Relaxed structures from a DFT study of K on Ga's site in GaN (P63mc)

They can include metastable forms, forms that only their symmetry keeps from distorting, and reference structures, such as a clean host or a free molecule. Many lattices were held, and may come from another functional. Learned potentials proposed many of the starting structures, and made any amorphous part.

A supercell with the defect (77 Ga, 1 K and 78 N atoms, charge -2), relaxed in r2SCAN:
156
Lattice="11.1438 -2.7574 5.1846 -1.592 -8.2721 10.3692 6.3679 -5.5148 -10.3692" pbc="T T T"
N 8.005 -6.412 -8.345
Ga 6.36 -7.36 -7.883
N 6.366 -7.357 -5.864
N 9.566 -7.357 -5.808
N 12.736 -7.354 -5.83
N 4.782 -4.588 -5.807
Ga 6.367 -9.184 -5.202
Ga 9.552 -9.194 -5.176
Ga 4.785 -6.441 -5.204
Ga 7.948 -6.444 -5.214
Ga 11.151 -6.429 -5.181
N 7.957 -6.439 -3.261
N 6.369 -9.183 -3.237
N 9.568 -9.17 -3.232
N 12.726 -9.195 -3.241
N 15.861 -9.161 -3.164
N 4.789 -6.433 -3.241
N 11.154 -6.421 -3.23
N 3.185 -3.676 -3.229
N 6.373 -3.675 -3.231
Ga 4.789 -10.13 -2.597
Ga 7.976 -10.069 -2.587
Ga 11.142 -10.103 -2.587
Ga 14.307 -10.112 -2.568
Ga 12.747 -7.356 -2.609
Ga 6.372 -7.35 -2.599
Ga 9.551 -7.339 -2.613
Ga 15.908 -7.338 -2.571
Ga 4.773 -4.593 -2.597
Ga 7.955 -4.609 -2.612
N 9.526 -7.359 -0.681
N 12.765 -7.367 -0.678
N 7.933 -4.614 -0.682
N 6.374 -12.87 -0.638
N 4.78 -10.119 -0.64
N 7.959 -10.104 -0.635
N 11.142 -10.101 -0.634
N 14.321 -10.12 -0.621
N 3.194 -7.36 -0.638
N 6.362 -7.357 -0.642
N 4.768 -4.596 -0.642
N 11.147 -4.592 -0.601
N 3.193 -1.836 -0.636
Ga 4.778 -11.965 -0.005
Ga 14.323 -11.954 0.014
Ga 7.957 -11.947 -0.003
Ga 11.141 -11.942 0.001
Ga 3.191 -9.195 -0.005
Ga 6.366 -9.193 0.002
Ga 9.549 -9.178 0.012
Ga 12.737 -9.185 0.019
Ga 11.146 -6.482 -0.017
Ga 4.776 -6.431 0.001
Ga 7.961 -6.432 -0.007
Ga 14.323 -6.429 0.001
Ga 3.172 -3.674 -0.005
Ga 6.368 -3.685 0.01
Ga 1.609 -0.914 0.059
N 11.143 -6.854 1.802
N 9.177 -3.465 1.8
N 3.186 -9.196 1.943
N 1.605 -6.444 1.944
N 7.952 -6.434 1.949
N 9.552 -14.703 1.955
N 4.772 -11.954 1.956
N 7.946 -11.963 1.952
N 14.343 -11.968 1.964
N 11.126 -11.931 1.952
N 9.5 -9.256 1.957
N 12.782 -9.264 1.962
N 6.355 -9.194 1.955
N 4.766 -6.443 1.956
N 3.149 -3.677 1.955
N 6.272 -3.681 1.957
Ga 6.365 -12.865 2.615
Ga 9.547 -12.866 2.586
Ga 12.718 -12.829 2.598
Ga 4.769 -10.115 2.591
Ga 7.933 -10.138 2.595
Ga 11.137 -10.094 2.58
Ga 14.36 -10.135 2.593
Ga 3.181 -7.366 2.597
Ga 6.368 -7.351 2.589
Ga 9.545 -7.4 2.572
Ga 12.737 -7.405 2.577
Ga 1.584 -4.614 2.615
Ga 4.728 -4.602 2.595
Ga 7.904 -4.569 2.574
K 11.146 -4.588 2.614
Ga 3.198 -1.842 2.611
Ga 6.371 -1.84 2.577
N 14.325 -15.624 4.541
N 9.552 -12.865 4.542
N 1.621 -10.126 4.504
N 4.782 -10.108 4.541
N 7.954 -10.118 4.549
N 11.144 -10.107 4.541
N 6.368 -7.351 4.545
N 9.547 -7.354 4.539
N 12.733 -7.359 4.544
N 4.766 -4.604 4.549
N 7.953 -4.594 4.542
N 6.368 -12.858 4.564
N 12.732 -12.855 4.551
N 3.183 -7.358 4.55
N 1.6 -4.599 4.562
N 11.142 -4.597 5.042
Ga 12.738 -14.704 5.17
Ga 7.963 -11.953 5.196
Ga 4.775 -11.941 5.193
Ga 11.138 -11.941 5.187
Ga 3.183 -9.197 5.2
Ga 6.369 -9.188 5.182
Ga 9.549 -9.186 5.172
Ga 12.742 -9.191 5.176
Ga 11.14 -6.455 5.241
Ga 1.589 -6.438 5.205
Ga 4.774 -6.438 5.19
Ga 7.967 -6.428 5.18
Ga 6.364 -3.683 5.176
Ga 9.533 -3.669 5.241
N 0.38 -8.981 6.986
N 12.736 -14.7 7.116
N 7.966 -11.955 7.144
N 11.141 -11.945 7.137
N 3.282 -9.193 7.146
N 6.395 -9.186 7.13
N 9.554 -9.194 7.118
N 1.64 -6.357 7.149
N 4.787 -6.426 7.142
N 7.961 -6.433 7.141
N 11.131 -6.502 7.204
Ga 9.558 -12.864 7.812
Ga 12.738 -12.871 7.758
Ga 1.65 -10.085 7.764
Ga 4.825 -10.115 7.791
Ga 7.974 -10.107 7.764
Ga 11.146 -10.099 7.759
Ga 3.189 -7.353 7.77
Ga 6.372 -7.352 7.779
Ga 9.537 -7.371 7.802
Ga 0.056 -7.329 7.764
N 4.792 -10.115 9.743
N 7.965 -10.081 9.693
N 11.147 -10.078 9.69
N 3.186 -7.352 9.731
N 6.363 -7.348 9.731
N 9.542 -7.357 9.751
Ga 7.914 -11.925 10.352
Ga 11.191 -11.922 10.354
Ga 3.191 -9.194 10.371
Ga 6.379 -9.191 10.386
Ga 9.555 -9.202 10.373
N 9.56 -9.204 12.326
N 6.329 -9.113 12.33
Ga 7.915 -10.083 12.944
